Computed values

Compound & Case & Functional & Remark & Result \\
\hline
bare cobalt(0001) & reaction C5H7O2* + H2O → Hacac + OH* at a full inhibitor layer of acetylacetone (enol) (bound by Hacac → C5H7O2* + ½ H2; 2.7 per nm²), 1.47 nm² supercell, gas pressure 10 Pa & transition-state theory on rev-vdW-DF2//r²SCAN+rVV10 & r2SCAN+rVV10 missed its lab check on layers' densities and losses; a higher saddle may lie on the way; the loss may only thin the layer & log10 of the net rate per site in s⁻¹ at 150 °C, for this reaction in the absence of competing ones -4.1; log10 of the net rate per site in s⁻¹ at 250 °C, for this reaction in the absence of competing ones -3.1; log10 of the net rate per site in s⁻¹ at 350 °C, for this reaction in the absence of competing ones -2.5; log10 of the net rate per site in s⁻¹ at 450 °C, for this reaction in the absence of competing ones -2.0 \\
uncovered cubic TaN(100) in a distorted form & reaction Mo(cht)(CO)3 → Mo(cht)(CO)2* + CO* (Mo(cht)(CO)3 = tricarbonyl(cycloheptatriene)molybdenum), 1.54 nm² supercell, gas pressure 10 Pa & transition-state theory on r²SCAN+rVV10 & this method missed its lab check on sticking probabilities; a structure isn't fully relaxed; its electronic state is in doubt; the adsorbed molecule has a nearly broken bond; the ideal slab's distortion is peculiar to this cell; with estimated vibrations & log₁₀ of the Arrhenius prefactor for the surface reaction starting from the adsorbed state, in s⁻¹, at 250 °C 13.4; log10 of the forward rate constant from the adsorbed state (s⁻¹) at 250 °C -2.3 \\
adsorbate-free (010) face of NiSi (Miller indices referred to the Pnma cell with b shortest) & reaction Ru(EtCp)2 → Ru(EtCp)* + EtCp* (Ru(EtCp)2 = bis(ethylcyclopentadienyl)ruthenium) at a full inhibitor layer of butanethiol (bound by BuSH → C4H9S* + H*; 4.4 per nm²), 1.13 nm² of surface per supercell & optB88-vdW//r²SCAN+rVV10 & not checked against measurements; a structure isn't fully relaxed; a surface atom is drawn up, over an unknown barrier; from a constrained structure, not a true saddle; other bonds change too; the inhibitors move aside, over an unknown barrier; the slab has a lower form & ΔE‡ relative to the separated reactants 5.23 eV; E$_{TS}$ − E$_{IS}$, with the adsorbed state as initial state (IS) 6.29 eV; shift of the transition-state energy by the inhibitor, inhibited less uninhibited surface, each at its best site 6.85 eV \\
TiN (100), bare & reaction Ru(tmm)(CO)3 → Ru(tmm)(CO)2* + CO* (Ru(tmm)(CO)3 = tricarbonyl(trimethylenemethane)ruthenium) at a full inhibitor layer of pinacolborane (bound by HBpin → HBpin*; 2.2 per nm²), less one molecule per cell,, 1.78 nm² supercell, gas pressure 10 Pa & transition-state theory on r²SCAN+rVV10 & not checked against measurements; an unconfirmed saddle; its electronic state is in doubt; the inhibitors move aside, over an unknown barrier; the product can fall back, so it assumes a further step that takes 1 s; with estimated vibrations & log10 of the net rate per site in s⁻¹ at 150 °C, for this reaction in the absence of competing ones 4.2; log10 of the net rate per site in s⁻¹ at 250 °C, for this reaction in the absence of competing ones 1.9; log10 of the net rate per site in s⁻¹ at 350 °C, for this reaction in the absence of competing ones -0.6 \\
AlN(0001) with three NH$_{2}$ and one NH$_{3}$ per four surface Al atoms & reaction Mo(PhEt)2 → Mo(PhEt)* + PhEt (Mo(PhEt)2 = bis(ethylbenzene)molybdenum), 1.00 nm² of surface per supercell & rev-vdW-DF2//r²SCAN+rVV10 & r2SCAN+rVV10 missed its lab check on barriers; a higher saddle may lie on the way; a lower path may exist; a structure isn't fully relaxed; an unconfirmed saddle; the polar slab has an unscreened field & ΔE‡ relative to the separated reactants 1.19 eV \\
bare tungsten(110) & reaction Hf(MeCp)2Me(OMe) → Hf(MeCp)2(OMe)* + Me* (Hf(MeCp)2Me(OMe) = methoxo(methyl)bis(methylcyclopentadienyl)hafnium) at a full inhibitor layer of butanethiol (bound by BuSH → C4H9S* + ½ H2; 6.1 per nm²), less one molecule per cell,, 1.48 nm² supercell, gas pressure 10 Pa & transition-state theory on optB88-vdW//r²SCAN+rVV10 & not checked against measurements; from a constrained structure, not a true saddle; the final products' energy is unknown; the reference layer relaxed to a lower form; with estimated vibrations & log10 of the net rate per site in s⁻¹ at 150 °C, for this reaction in the absence of competing ones -61.6; log10 of the net rate per site in s⁻¹ at 250 °C, for this reaction in the absence of competing ones -50.8; log10 of the net rate per site in s⁻¹ at 350 °C, for this reaction in the absence of competing ones -43.5 \\
amorphous Si3N4 with 4.3 NH2 and 4.3 NH per nm² & reaction [C6H5O]* + MoCl5 → Cl* + [C6H5O]MoCl4 at a full inhibitor layer of phenol (bound by phenol → C6H5O* + H*; 1.7 per nm²), less one molecule per cell,, 1.16 nm² cell & r²SCAN+rVV10 & not checked against measurements; from a constrained structure, not a true saddle; its edge-sharing tetrahedra may be unusually reactive; its electronic state is in doubt; one patch of a glass that a learned potential made; the slab has a lower form & E$_{TS}$ − E$_{IS}$, with the adsorbed state as initial state (IS) 2.47 eV \\
Cu2O(100) with 5.6 bridging OH per nm² (a model of copper's native oxide) & HfCl4 adsorbed on a full inhibitor layer of acetic acid (bound by AcOH + OH* → C2H3O2* + H2O; 5.6 per nm²), 1.43 nm² cell & r²SCAN+rVV10 & not checked against measurements & adsorption energy of the intact molecule, negative when bound -1.84 eV \\
SiOCH modeled as methylated amorphous SiO$_{2}$ with 2.8 Si-CH$_{3}$ and 1.4 OH groups per nm², following O-H* + WCl$_{5}$ → O-WCl$_{4}$* + HCl & reaction WCl4* + H2 → WHCl3* + HCl, 1.45 nm² of surface per supercell & optB88-vdW//r²SCAN+rVV10 & not checked against measurements; one patch of a glass that a learned potential made; the reference surface relaxed to a lower form; the slab may have a lower form & E$_{TS}$ − E$_{IS}$, with the adsorbed state as initial state (IS) 1.05 eV; ΔE‡ relative to the separated reactants 1.02 eV; reaction energy with the products still adsorbed, referenced to the separated reactants 0.70 eV; reaction energy from the separated reactants to the separated products 1.09 eV; energy cost of desorbing the volatile by-product 0.40 eV \\
amorphous HfO$_{2}$ surface with 6.7 OH per nm², after Ru(cymene)(chd) adsorption via H transfer from O-H* to chd, giving O-Ru(cymene)(chd·H)* & reaction Ru(cymene)(chd·H)* + H2 → RuH(cymene)(chd·H)* + H* (with that H on an atom that held the fragment), 1.19 nm² of surface per supercell & r²SCAN+rVV10 & one patch of a glass that a learned potential made & partial charge of the reacting O atom at the transition state from Bader analysis -1.17 e; partial charge of the reacting Ru atom at the transition state from Bader analysis 0.76 e \\
native cobalt oxide, modelled as wurtzite CoO(0001) with 5.7 bridging OH/nm² & reaction O-H* + MoO2Cl2 → O-MoO2Cl* + HCl at a full inhibitor layer of butylphosphonic acid (bound by BuPO3H2 → PC4H10O3* + H*; 2.8 per nm²), 1.40 nm² supercell, gas pressure 10 Pa & transition-state theory on optB88-vdW//r²SCAN+rVV10 & not checked against measurements; other bonds change too; this method nearly closes the oxide's gap; with estimated vibrations & −k$_{B}$ d ln k$_{des}$/d(1/T) of the gaseous product at 400 °C 0.51 eV; base-10 logarithm of the product desorption rate constant in s⁻¹ at 400 °C 12.9 \\
amorphous WO3 with 4.1 OH per nm² (a model of tungsten's native oxide), carrying the product of O-H* + Ru(dmpd)2 → O-Ru(dmpd)* + Hdmpd & reaction Ru(dmpd)* + H2 → RuH(dmpd)* + H* (with that H on an atom that held the fragment), 1.46 nm² supercell, gas pressure 10 Pa & transition-state theory on HSE06-D3(BJ)//r²SCAN+rVV10 & not checked against measurements; an unconfirmed saddle; its electronic state is in doubt; one patch of a glass that a learned potential made; the path was followed in a higher electronic state; the precursor's own reaction is doubtful; with estimated vibrations & log10 of the forward rate constant from the adsorbed state (s⁻¹) at 250 °C -3.8 \\
bare copper(110) & bis(ethylcyclopentadienyl)ruthenium adsorbed on a full inhibitor layer of (dimethylamino)trimethylsilane (bound by SiMe3(NMe2) → SiC5H14N* + ½ H2; 1.9 per nm²), 1.08 nm² supercell, gas pressure 10 Pa & transition-state theory on optB88-vdW//r²SCAN+rVV10 & not checked against measurements; with estimated vibrations & log10 of the equilibrium fractional coverage by the intact molecule at 250 °C, ignoring reactions -5.5 \\
bare ruthenium(0001) & reaction Hf(NMe2)4 → C8H23HfN4* + H* (by C-H scission; Hf(NMe2)4 = tetrakis(dimethylamido)hafnium) at a full inhibitor layer of phenol (bound by phenol → C6H5O* + ½ H2; 2.5 per nm²), 1.57 nm² of surface per supercell & rev-vdW-DF2//r²SCAN+rVV10 & not checked against measurements & ΔE‡ relative to the separated reactants 0.18 eV; E$_{TS}$ − E$_{IS}$, with the adsorbed state as initial state (IS) 0.93 eV; shift of the transition-state energy by the inhibitor, inhibited less uninhibited surface, each at its best site 3.01 eV; reaction energy with the products still adsorbed, referenced to the separated reactants -0.62 eV \\
non-crystalline RuO$_{2}$ skin on Ru(0001) carrying 3.8 OH groups per nm² (native oxide of ruthenium, modelled) & bis(ethylcyclopentadienyl)ruthenium adsorbed on a full inhibitor layer of butylphosphonic acid (bound by BuPO3H2 + OH* → PC4H10O3* + H2O; 3.8 per nm²), less one molecule per cell,, 1.57 nm² of surface per supercell & rev-vdW-DF2//r²SCAN+rVV10 & not checked against measurements; its electronic state is in doubt; one patch of a glass that a learned potential made; the reference layer relaxed to a lower form & adsorption energy of the intact molecule, negative when bound -0.78 eV \\
(0001)-oriented hexagonal La$_{2}$O$_{3}$ with a hydroxyl-terminated surface carrying 10.0 OH sites per nm² & reaction Ru(tmm)(CO)3 → RuC7H6O3* (in which the surface's O-H bond parts; Ru(tmm)(CO)3 = tricarbonyl(trimethylenemethane)ruthenium) at a full inhibitor layer of butanethiol (bound by BuSH + OH* → C4H9S* + H2O; 5.8 per nm²), less one molecule per cell,, 1.20 nm² supercell, gas pressure 10 Pa & transition-state theory on optB88-vdW//r²SCAN+rVV10 & not checked against measurements; a higher saddle may lie on the way; an unconfirmed saddle; other bonds change too; the slab has a lower form; the surface has many forms, and lower ones may exist; with estimated vibrations & log10 of the rate constant of the reverse reaction in s⁻¹ at 250 °C 11.3 \\
bare molybdenum(110) & reaction MoO2Cl2 → MoO2Cl2* (between the inhibitors) at a full inhibitor layer of CF3C2H4SH (bound by CF3C2H4SH → C3H4SF3* + ½ H2; 5.9 per nm²), 1.54 nm² of surface per supercell & optB88-vdW//r²SCAN+rVV10 & not checked against measurements; the inhibitors move aside, over an unknown barrier; the top may be a constrained point on the way into the layer & ΔE‡ relative to the separated reactants 2.93 eV \\
amorphous MoO$_{3}$ with 4.1 OH/nm² (model of the native oxide on Mo) & reaction Ru(tmm)(CO)3 → Ru(tmm)(CO)2* + CO (Ru(tmm)(CO)3 = tricarbonyl(trimethylenemethane)ruthenium) at a full inhibitor layer of ethanol (bound by EtOH + OH* → C2H5O* + H2O; 3.4 per nm²), 1.46 nm² of surface per supercell & HSE06-D3(BJ)//r²SCAN+rVV10 & not checked against measurements; from a constrained structure, not a true saddle; one patch of a glass that a learned potential made & ΔE‡ relative to the separated reactants 1.23 eV; E$_{TS}$ − E$_{IS}$, with the adsorbed state as initial state (IS) 1.99 eV; shift of the transition-state energy by the inhibitor, inhibited less uninhibited surface, each at its best site 0.20 eV \\
bare platinum(111) & H2 adsorbed on a full inhibitor layer of 3-hexyne (bound by hexyne → C6H9* + ½ H2; 3.0 per nm²), 1.67 nm² of surface per supercell & optB88-vdW//r²SCAN+rVV10 & r2SCAN+rVV10 missed its lab check on layers' densities and losses & adsorption energy of the intact molecule, negative when bound -0.10 eV \\
hydroxylated ($\bar{1}$11) surface of monoclinic ZrO$_{2}$, with 4.5 bridging OH groups per nm² & tris(acetylacetonato)ruthenium adsorbed, 1.33 nm² of surface per supercell & r²SCAN+rVV10 & a lower, reacted state exists & shortest distance from the molecule's O to the surface's H 1.96 Å; adsorbate net charge from Bader analysis -0.03 e \\
Si(110) at 1 ML H coverage (one H on every top-layer Si) & reaction Si-H* + Si3H8 → Si-SiH2(SiH3)* + SiH4, 1.25 nm² of surface per supercell & r²SCAN+rVV10 & not checked against measurements & reaction energy with the products still adsorbed, referenced to the separated reactants -0.40 eV; reaction energy from the separated reactants to the separated products -0.24 eV; energy cost of desorbing the volatile by-product 0.16 eV \\
amorphous TiO$_{2}$ with 4.1 OH per square nanometre, following O-H* + MoO$_{2}$Br$_{2}$ → O-MoO$_{2}$Br* + HBr & H2 adsorbed, 1.46 nm² of surface per supercell & transition-state theory on r²SCAN+rVV10 & not checked against measurements; one patch of a glass that a learned potential made; the precursor's own reaction is doubtful & log10 of the pre-exponential for desorption of the adsorbed molecule without reaction, in s⁻¹, at 250 °C 12.5; log10 of the molecular desorption rate constant in s⁻¹ at 150 °C 12.5; log10 of the molecular desorption rate constant in s⁻¹ at 250 °C 12.5; log10 of the molecular desorption rate constant in s⁻¹ at 350 °C 12.5; log10 of the molecular desorption rate constant in s⁻¹ at 450 °C 12.5 \\